Within PET-OMat-S (machine-learned potential), CrMn<sub>2</sub>Ni [Fm-3m, No. 225] is found to have a ΔE<sub>f</sub> of 0.0 eV atom⁻¹. Within r²SCAN, Rb<sub>2</sub>GeClI<sub>2</sub>Br [Immm, No. 71] is found to have an electron effective mass m* of 0.19 m₀. Substitutional bismuth on the iridium site in Ca<sub>5</sub>Ir<sub>3</sub>O<sub>12</sub> [P-62m, No. 189] (1 in 6) was studied in r²SCAN, where its a equals 9.421 Å, its lattice parameter c equals 3.219 Å, its average distance from the dopant site to its 6 nearest neighbors equals 2.140 Å and its volumetric strain based on volume per atom equals 2.084 %. A neutral tungsten vacancy (5-fold site) in Ta<sub>2</sub>W<sub>2</sub>S<sub>7</sub>Te [P1, No. 1] (24-atom cell) was studied in BEEF-vdW, where its electronic DOS in a window of about ±0.4 eV centered on the Fermi energy equals 0.370 states/eV per atom. Within optB88-vdW, YZnSn<sub>2</sub> (100) [P4/nmm, No. 129] (4.3 Å film) (remark: doubtful) is found to have an electron work function of 3.9 eV. Within GGA-PBEsol, Li<sub>2</sub>SnF<sub>6</sub> (001) [P4<sub>2</sub>/mnm, No. 136] (13.8 Å film) is found to have an ionization potential of 8.7 eV. Within GGA-PBEsol, Yb<sub>2</sub>PdPt<sub>5</sub> [I4/mmm, No. 139] is found to have a bulk modulus K of 184 GPa. Sr<sub>3</sub>AlGaAs<sub>4</sub> [C2, No. 5] was studied in r2SCAN0 (remark: doubtful: it includes the strain energy of another functional's geometry), where its ΔH<sub>mix</sub> relative to Sr<sub>3</sub>Ga<sub>2</sub>As<sub>4</sub> (C2/c) and Sr<sub>3</sub>Al<sub>2</sub>As<sub>4</sub> (C2/c) equals 0.443 meV/atom.